DFT results

Ru(0001) slab with an ordered (2×2) overlayer of O adatoms in threefold hcp positions (¼ monolayer), C atom (bonded to O and S, and to 3 Ru of the surface) of intact adsorbed COS, θ = 0.99 nm⁻² | r2SCAN ΔSCF on r2SCAN+rVV10 geometries (remark: its lab check passed, but had no case like this; partly dissociated, with a bond stretched by over 18%; at best metastable, as a reacted form is lower) | C 1s core-level binding energy relative to E_F (calibrated against one experimental peak) 285.53 eV
HfO2(-111) (monoclinic, hydroxylated, 2.3 terminal OH nm⁻² + 2.3 bridging OH nm⁻²), C atom (bonded to 2 H, C and Si) of intact adsorbed Si(nPr)Cl3, θ = 0.76 nm⁻² | r2SCAN ΔSCF on r2SCAN+rVV10 geometries (remark: its lab check passed, but had no case like this; at best metastable, as a reacted form is lower) | BE(C 1s) relative to E_vac of the surface prior to adsorption (single-line experimental calibration) 289.33 eV
silylated SiO2 (α-cristobalite, (101) face) with 2.4 –OSi(CH₃)₃ and 2.4 residual OH per nm², C atom (in a molecule with no bond to the surface; bonded to H and 2 C; one of 5 alike) of intact adsorbed aniline, θ = 0.61 nm⁻² | HSE06 ΔSCF on r2SCAN+rVV10 geometries (remark: its lab check passed, but had no case like this; one of several forms of this termination) | BE(C 1s) relative to E_vac of the surface prior to adsorption (single-line experimental calibration) 289.16 eV
bare Cu(111) slab, C atom (bonded to 4 C) of intact adsorbed tBuCOOH, θ = 1.14 nm⁻² | PBEsol ΔSCF on r2SCAN+rVV10 geometries (remark: its lab check passed, but had no case like this; the hole is probably overscreened in this small cell; a charge-transfer final state, so the main line may lie higher) | C 1s core-level binding energy relative to E_F (calibrated against one experimental peak) 285.97 eV
hydroxylated (0001) surface of α-Al2O3 with a bridging OH density of 15.3 nm⁻², C atom (in C8H10O2Ru; bonded to 3 C and Ru; one of 2 alike) of the adsorbed product of the step Ru(dmbd)(CO)3 → Ru(dmbd)(CO)2* + CO (dmbd = 2,3-dimethylbutadiene), θ = 0.73 nm⁻² | HSE06 ΔSCF on r2SCAN+rVV10 geometries (remark: its lab check passed, but had no case like this; the product may have lower forms) | BE(C 1s) relative to E_vac of the surface prior to adsorption (single-line experimental calibration) 289.92 eV
Ir(111)-(2×2) with 0.25 ML of O in fcc sites, C atom (bonded to H, O and 2 C) of intact adsorbed AlMe2(OiPr), θ = 0.98 nm⁻² | RPBE ΔSCF on r2SCAN+rVV10 geometries (remark: its lab check passed, but had no case like this; at best metastable, as a reacted form is lower) | C 1s core-level binding energy relative to E_F (calibrated against one experimental peak) 285.25 eV
bare β-Si3N4(0001), C atom (in C2H5S; bonded to 3 H and C) of reacted EtSH (split into C2H5S (on N and Si) and H (on Si)), coverage 0.67 per nm² | HSE06 ΔSCF on r2SCAN+rVV10 geometries (remark: its lab check passed, but had no case like this; the surface is metastable, as it has a lower form; other products may be lower) | BE(C 1s) relative to E_vac of the surface prior to adsorption (single-line experimental calibration) 290.79 eV
clean (100)-oriented TiN surface, C atom (bonded to H and 2 C, and to Ti of the surface) of intact adsorbed CoCp(CO)2, θ = 0.86 nm⁻² | r2SCAN ΔSCF on r2SCAN+rVV10 geometries (remark: its lab check passed, but had no case like this; partly dissociated, with a bond stretched by over 18%) | C 1s core-level binding energy relative to E_F (calibrated against one experimental peak) 283.88 eV
Mo(110)-(2×1) with 0.5 ML of O in threefold hollow sites, C atom (in CH3; bonded to 3 H, and to 2 Mo of the surface) of reacted InMe3 (split into CH3In (on Mo) and 2 × CH3 (on Mo)), θ = 0.89 nm⁻² | r2SCAN ΔSCF on r2SCAN+rVV10 geometries (remark: its lab check passed, but had no case like this; other products may be lower) | C 1s core-level binding energy relative to E_F (calibrated against one experimental peak) 283.46 eV
clean Si(100)-p(2×2) surface with asymmetric dimers, C atom (bonded to H and 2 C; one of 3 alike) of intact adsorbed aniline, θ = 0.85 nm⁻² | HSE06 ΔSCF on r2SCAN+rVV10 geometries (remark: less sure, as electrons probably drifted into a level that the hole pulls down) | BE(C 1s) relative to E_vac of the surface prior to adsorption (single-line experimental calibration) 289.61 eV
gaseous hexafluoroacetylacetone (enol) (Hhfac), C atom (bonded to 3 F and C; C-F 1.34 Å, C-C 1.52 Å), isolated molecule | HSE06 ΔSCF on r2SCAN+rVV10 geometries | C 1s core ionization energy (vacuum-level reference, calibrated using one measured peak) 299.36 eV | C 1s XPS peak shift in binding energy, referenced to C with 4 bonded H neighbours in CH4 vapour 8.52 eV
clean (110)-oriented RuAl surface, C atom (in C2H5Zn; bonded to 2 H, C and Zn) of reacted ZnEt2 (split into C2H5Zn (on Ru) and C2H5 (on Ru)), θ = 1.00 nm⁻² | r2SCAN ΔSCF on r2SCAN+rVV10 geometries (remark: its lab check passed, but had no case like this; other products may be lower) | C 1s core-level binding energy relative to E_F (calibrated against one experimental peak) 283.16 eV
hydroxyl-terminated beta-Ga2O3 (010) surface carrying 5.8 OH/nm² at terminal sites and 5.8 OH/nm² at bridging sites, C atom (in C2H6Ga; bonded to 3 H and Ga; one of 2 alike) of the adsorbed product of the step O-H* + GaMe3 → O-GaMe2* + CH4, θ = 0.73 nm⁻² | PBEsol ΔSCF on r2SCAN+rVV10 geometries (remark: its lab check passed, but had no case like this; the product may have lower forms) | BE(C 1s) relative to E_vac of the surface prior to adsorption (single-line experimental calibration) 288.50 eV
gaseous 1-ethylcyclopentadiene (EtCpH), C atom (bonded to 2 H and 2 C; C-C 1.49 to 1.52 Å), single molecule in vacuum | RPBE ΔSCF on r2SCAN+rVV10 geometries | C 1s core ionization energy (vacuum-level reference, calibrated using one measured peak) 290.62 eV | C 1s XPS peak shift in binding energy, referenced to C with 4 bonded H neighbours in CH4 vapour -0.22 eV
bare NiSi(010), in the setting Pnma, whose b is the shortest axis, C atom (in C6H18N3Si; bonded to 3 H and N; one of 6 alike) of reacted SiH(NMe2)3 (split into C6H18N3Si (on Si) and H (on Ni)), coverage 0.89 per nm² | PBEsol ΔSCF on r2SCAN+rVV10 geometries (remark: its lab check passed, but had no case like this; the thin slab distorts; the surface is metastable, as it has a lower form; other products may be lower; the hole is probably overscreened in this small cell) | C 1s core-level binding energy relative to E_F (calibrated against one experimental peak) 285.91 eV
bare W(110), C atom (in CH3; bonded to 3 H, and to 3 W of the surface) of reacted Pt(MeCp)Me3 (split into C8H13Pt (on W) and CH3 (on W)), coverage 0.88 per nm² | r2SCAN ΔSCF on r2SCAN+rVV10 geometries (remark: its lab check passed, but had no case like this; other products may be lower) | C 1s core-level binding energy relative to E_F (calibrated against one experimental peak) 284.14 eV